Simulation summary

Compound	Space group	System	Functional	Remark	Result	experimental value
CCHCHCHCCHCHC(a) → CHCHCHC(a) + CCHCHC(a) on the rhodium (111) surface	-	-	harmonic transition-state theory on rev-vdW-DF2	this method missed its lab check on barriers	log10(kf/s⁻¹) at 200 °C -0.4; log10(kf/s⁻¹) at 300 °C 2.1; log10(kf/s⁻¹) at 400 °C 3.9; log₁₀(k_−1/s⁻¹), reverse step, per site with θ = 1 for each reacting adsorbate, T = 300 °C 3.1	-
diamond cubic Si	Fd-3m	Y on Si's site, in its lowest form at each charge	HSEsol	-	defect relaxation volume for q = 0 8.9 Å³; biaxial strain coefficient of the defect formation energy ((001) plane, tensile positive), lowest value over all orientations, charge state 0 -114 meV/%; maximum dE_f/dε over defect orientations for biaxial tensile strain in the (001) plane, charge state 0 -46 meV/%; strain derivative of the defect formation energy for uniaxial stress along [110] (tensile strain positive), charge state 0, minimum over defect orientations -77 meV/%; maximum ∂E_form/∂ε over orientations, uniaxial tension along [110] with lateral relaxation, charge state 0 -17 meV/%	-
a-SiO2 surface, OH coverage 4.1 nm⁻²	-	reaction O-H* + (O)2Sn(NMe2)2* → (O)3Sn(NMe2)* + HNMe2 (later ligand exchange; following O-H* + Sn(NMe2)4 → O-Sn(NMe2)3* + HNMe2 and then O-H* + O-Sn(NMe2)3* → (O)2Sn(NMe2)2* + HNMe2; the grafted Sn is bonded to two O of the surface), 1.45 nm² cell	r²SCAN+rVV10	this method missed its lab check on barriers; may be largely strain; one patch of a glass that a learned potential made	E_act 0.25 eV; Ea,rev (from adsorbed products) 1.12 eV; overall activation energy, largest rise from any state to a later one, with desorption included 1.46 eV	-
amorphous TiO2 with 4.1×10¹⁴ OH/cm²	-	reaction O-[C4H12NSi]* + Ru(EtCp)2 → O-Ru(EtCp)* + [C4H12NSi]EtCp* (Ru(EtCp)2 = bis(ethylcyclopentadienyl)ruthenium) at a full inhibitor layer of bis(dimethylamino)dimethylsilane (bound by SiMe2(NMe2)2 + H* → SiC4H12N* + C2H7N; 2.0 per nm²), 1.46 nm² cell, gas at 10 Pa	transition-state theory on HSE06-D3(BJ)//r²SCAN+rVV10	not checked against measurements; one patch of a glass that a learned potential made; the product can fall back, so it assumes a further step that takes 1 s; with estimated vibrations	log10(net TOF / s⁻¹) at 150 °C, without competing reactions -37.8; log10(net TOF / s⁻¹) at 250 °C, without competing reactions -33.4; log10(net TOF / s⁻¹) at 350 °C, without competing reactions -30.4	-
Ir	Fm-3m, No. 225	lithium diffusing by the vacancy mechanism, on Ir's site, paired with a vacancy of Ir	r2SCAN	this method missed its lab check on differences between solutes	intrinsic diffusion activation energy (equilibrium vacancies) 4.12 eV; extrinsic diffusion activation energy (fixed vacancy concentration) 2.46 eV	-
CHCC(a) → CH(a) + C2(a) on the ruthenium (0001) surface	-	-	r²SCAN+rVV10//rev-vdW-DF2	not checked against measurements	reaction energy at infinite separation of the adsorbed species -0.32 eV	-
amorphous GeSe	-	-	r²SCAN+rVV10	a learned potential made the glass	mass density (ρm) 4.72 g/cc	-
MgO	Fm-3m	P on O's site, charge -1, no free-carrier scattering, 1e20 defects/cm³	PBEsol (partly with r²SCAN force constants) + T-matrix and Boltzmann transport	the same calculation in r2SCAN missed its lab check on dopants that give free carriers	lattice thermal conductivity at 300 K with defect scattering from the mass difference only 51.6 W/(m K)	-
underdense amorphous InGaZnO4 of density 5.53 g/cm³	-	O atom (bonded to 2 In and 1 Zn; 3.68 Å from the defect) at an O vacancy (charge 0; the missing O was bonded to 2 In and 1 Zn; nearest metals In at 1.6 Å, In at 1.9 Å, Zn at 3.4 Å, Zn at 3.4 Å and Zn at 3.5 Å)	r2SCAN	not checked against measurements; a learned potential made the glass; with the core hole its sign may differ	initial-state O 1s binding energy relative to the average for oxygen in the defect-free film -0.37 eV; initial-state chemical shift of the O 1s XPS binding energy from the same atom's defect-free value 0.26 eV	-
baddeleyite-type HfO2	-	hydrogen–zirconium defect pair (H_i–Zr_Hf), net spin 0 μB at charge +1 and 1 μB at charge 0	r2SCAN	one charge is never the lowest (negative U)	configuration-coordinate difference ΔQ between the q = +1 and q = 0 equilibrium geometries 1.81 amu^½ Å; maximum atomic displacement between charge states +1 and 0 0.17 Å	-
hydrogenated amorphous silicon carbonitride (SiCN:H) with 39% H (modelled as Si36N22C28H54)	-	reaction Si-H + H2 → Si-H + H2 of one molecule with one Si-H bond, lowest found in a search over such bonds	PBE0-D3(BJ) on r²SCAN+rVV10 geometries	barely checked against measurements; the glass is a bond-switching model; probably about 0.2 eV too low, to judge by coupled cluster on molecules	relative TS energy ΔETS (w.r.t. the gas-phase reactant and guest-free glass) 1.69 eV	-
amorphous In-Zn oxide (In:Zn = 1:5)	-	In atom (bonded to 5 O; 3.96 Å from the defect) at interstitial H (charge +1; as a hydroxyl; nearest metals Zn at 2.4 Å, Zn at 2.5 Å, Zn at 2.5 Å, Zn at 2.6 Å and Zn at 2.7 Å)	HSE06 on r²SCAN geometries	such values missed their lab check, which had only other elements; a learned potential made the glass; includes a lasting rearrangement of the glass	¹¹⁵In quadrupolar coupling constant C_Q -256 MHz	-
tetragonal SrTiO3	I4/mcm, No. 140	titanium-site tungsten (W_Ti), charge +2, atom: O with 1 W at 1.91 Å, 1 Ti at 2.08 Å and 4 Sr at 2.72 to 2.92 Å, 1.9 Å from the defect	r2SCAN	-	QTAIM atomic charge of O in the ground state -1.26 e; shift in the QTAIM atomic charge of O from its value in the defect-free crystal 0.05 e	-
clean (110) surface of molybdenum	-	surface Mo atom (bonded to H and 10 Mo, and to 2 C and Ru of the adsorbate; 0.1 Å above the adsorbate-free surface's top heavy atom) beside intact adsorbed (benzene)(1,3-cyclohexadiene)ruthenium, coverage 0.89 per nm²	RPBE ΔSCF on r²SCAN+rVV10 geometries	its lab check passed, but had no case like this; partly dissociated, with a bond stretched by over 18%	Fermi-referenced Mo 3d5/2 XPS binding energy calibrated to a single measured peak 228.04 eV; Mo 3d5/2 chemical shift referenced to the substrate's own Mo 3d5/2 line 0.14 eV	-
substitutional Pt on one Si site 1.5 Å below the Si-terminated IrSi(011) surface	-	axes b < a < c	RPBE on rescaled rev-vdW-DF2 geometries	the same calculation in rev-vdW-DF2 missed its lab check on pure metals; reference state: a whole plane shifted sideways, so it may depend on the slab's size	segregation energy relative to the equivalent site 4.5 Å below the surface (negative if this site is favored) -0.48 eV	-
N-terminated rock-salt TaN(111) / bcc Mo(110) junction	-	listed from the bottom up, matched at 5:6 surface cells, strained by up to 0.7%, each crystal's close-packed rows turned from the last one's by 19°	PBEsol	the same calculation in r2SCAN missed its lab check; an idealized interface	work of adhesion (W_adh) between the lower TaN slab and the upper molybdenum slab 3.07 J m-2	-
two-atom system of uncharged Al and Mn in free space	-	lowest electronic state found	scalar-relativistic r²SCAN	-	E_HOMO at R = 1.6 Å -4.28 eV; E_HOMO at R = 1.8 Å -4.47 eV; E_HOMO at R = 2 Å -4.11 eV; E_HOMO at R = 2.2 Å -3.87 eV	-
H3PO4-mediated Ga–N bond scission in the GaN model cluster Ga(OH)2(H2O)-NHGa(OH)2(H2O) in water	-	3 further explicit waters, etchant at 1 mol/L, a path on which the metal first binds the new group	ωB97M-V/SMD//B3LYP-D4	this method missed its lab check; includes the metal's uptake of water; the metal may hold too few waters; forms with a further bridge, which can be much lower, were left out	ΔE_elec of the reactant complex vs. separated reactants -107.6 kJ/mol; ΔEel of the intermediate vs. separated reactants (scissile bond intact, new non-aqua ligand on the metal) -136.4 kJ/mol; E_elec(TS2, Ga–N breaking and H transfer) − E_elec(separated reactants) -54.9 kJ/mol; electronic energy of the post-reaction complex with respect to the separated reactants -139.0 kJ/mol	-
gaseous HN3	-	name: hydrazoic acid	CCSD(T)//ωB97X-D3(BJ)	-	ionisation energy (vertical) 10.79 eV; adiabatic IE 10.67 eV	-
Ti5Si3	P63/mcm, No. 193	(0001)-oriented surface, outer planes as cut: Ti2/Ti3Si3/Ti2/Ti3Si3 at depths of 0.0/1.3/2.6/3.8 Å	rev-vdW-DF2	not checked against measurements	work function φ 3.24 eV	Ti5Si3 (P63/mcm): work function 3.71 eV
the gas-phase dissociative ionization e⁻ + SeOBr2 → SeOBr + Br⁺ + 2 e⁻	-	-	r²SCAN-D4//ωB97X-D3(BJ)	not checked against measurements	reaction threshold energy from thermochemistry at 0 K 13.61 eV	-
hcp Mg	P63/mmc, No. 194	r2SCAN structure	HSE06 + Boltzmann transport with a constant mean free path	the same calculation in r2SCAN missed its lab check; a component's sign depends on the scattering that is assumed	low-field ordinary Hall constant at 295 K for a field applied along the a direction (positive if hole-like) -0.222 ×10⁻¹⁰ m³/C; 295 K low-field ordinary Hall coefficient (B along c, electrons negative, holes positive) 0.064 ×10⁻¹⁰ m³/C; ordinary Hall coefficient R0 in the weak-field limit at 295 K, averaged over directions (negative for electron-like carriers) -0.126 ×10⁻¹⁰ m³/C	-
FCC Cu symmetric tilt grain boundary (Σ33, rotation axis [1-10], GB plane (441))	-	-	r2SCAN	a lower structure may exist; may depend on the cell's size	site-to-nucleus distance of the largest interstitial site 2.03 Å	-
amorphous indium gallium zinc oxide with an atomic ratio of In:Ga:Zn = 3:1:2	-	O atom (bonded to 2 In and 1 Ga; 3.32 Å from the defect) at interstitial H (charge +1; as a hydroxyl; nearest metals Zn at 2.4 Å, In at 2.5 Å, Ga at 2.6 Å, Ga at 2.9 Å and In at 2.9 Å)	LAK on r²SCAN geometries	such values missed their lab check; a learned potential made the glass; includes a lasting rearrangement of the glass	¹⁷O quadrupolar coupling constant C_Q 4.40 MHz	-
gaseous Rh(dmae)⁻	-	quartet, anion of: (2-dimethylaminoethoxo)rhodium	ωB97M-V//ωB97X-D3(BJ)	the doublet is spin-contaminated, so the true gap may differ much; a ground state's spin is unsure	electronic energy difference E(doublet) − E(quartet) 0.07 eV	-
amorphous indium gallium zinc oxide with an atomic ratio of In:Ga:Zn = 1:3:6	-	O atom (of a hydroxyl; neighbours Ga at 1.86 Å (which has 4 O), Zn at 1.91 Å (4 O); H at 1.005 Å; 1.0 Å from the defect) at interstitial H (charge +1; as a hydroxyl; nearest metals Zn at 2.4 Å, Ga at 2.5 Å, Zn at 2.6 Å, Zn at 2.8 Å and Zn at 2.9 Å), 1 eV broadening, energy scale calibrated to ZnO's measured peak	r²SCAN with a full core hole	such values missed their lab check; a learned potential made the glass	E_onset (O K-edge, σ = 0.25 Mb) 533.94 eV; normalized first moment of the O K-edge XAS spectrum over 528–548 eV 539.88 eV; position of the 1st of 3 absorption peaks at the O K edge 535.7 eV; O K-edge photoabsorption peak location (no. 2 of 3) 539.4 eV; O K-edge photoabsorption peak location (no. 3 of 3) 546.7 eV	-
rock salt Al0.67Sc0.33N with In on 16.7% of the cation sites	-	stress-free, one quasi-random Al24Sc16In8N48 cell	r²SCAN+rVV10	-	effective coordination number around Al 5.7; average length of bonds to Al 2.085 Å; effective coordination number around Sc 5.8; average length of bonds to Sc 2.192 Å; effective coordination number around In 5.9; average length of bonds to In 2.241 Å	-
bare Cu(111) versus amorphous HfO2 with 6.7 OH per nm²	-	initial uptake of methoxo(methyl)bis(methylcyclopentadienyl)hafnium after the inhibitor trimethoxy(propyl)silane (100 Pa; a full layer wherever it stays), precursor at 10 Pa	transition-state theory on r²SCAN+rVV10 (no better than guessing on published processes)	this method missed its lab check on sticking probabilities; first steps on ideal surfaces, not a film's selectivity; one patch of a glass that a learned potential made; the limits are for a further step that takes 1 s or no time; this approach missed its lab check on selectivity	log10 uptake-rate ratio, Cu(111) over HfO2, at 150 °C (lower bound) 32.9; maximum log10 ratio of uptake rates, Cu(111) over HfO2, at 150 °C (upper bound) 38.1	-
polar o-phase of Hf0.5Zr0.5O2 (Pca2_1) with Si substituting 3.12% of the cations and 1.56% of the O sites left vacant without charge compensation	-	stress-free, one quasi-random Zr16Hf15SiO63 cell	PBEsol	not checked against measurements	calculated band-gap energy (counting any defect levels) 1.90 eV	-
amorphous indium gallium zinc oxide with an atomic ratio of In:Ga:Zn = 1:1:4	-	Zn atom (bonded to 4 O; 2.47 Å from the defect) at interstitial H (charge +1; as a hydroxyl; nearest metals Ga at 2.5 Å, Zn at 2.5 Å, Zn at 2.5 Å, Zn at 2.6 Å and Zn at 2.9 Å)	HSE06 on r²SCAN geometries	such values missed their lab check; a learned potential made the glass	⁶⁷Zn NMR quadrupolar coupling parameter C_Q -21.3 MHz	-
SnTa3S6	P63/mcm	r2SCAN structure	r²SCAN + spin-orbit coupling + Boltzmann transport with a constant relaxation time	the same calculation in r2SCAN missed its lab check on Hall coefficients for a constant mean free path; so anisotropic that a polycrystal's value can lie far from the mean; numerically unsure, as it hardly conducts in one direction	low-field ordinary Hall constant at 295 K for a field applied along the a direction (positive if hole-like) 10.4 ×10⁻¹⁰ m³/C; 295 K low-field ordinary Hall coefficient (B along c, electrons negative, holes positive) 14.2 ×10⁻¹⁰ m³/C; ordinary Hall coefficient R0 in the weak-field limit at 295 K, averaged over directions (negative for electron-like carriers) 11.6 ×10⁻¹⁰ m³/C	-
gas-phase dissociative electron attachment e⁻ + As(NMe2)2 → As(NMe2)⁻ + NMe2	-	-	ωB97M-V//ωB97X-D3(BJ)	not checked against measurements	reaction threshold energy from thermochemistry at 0 K 1.49 eV	-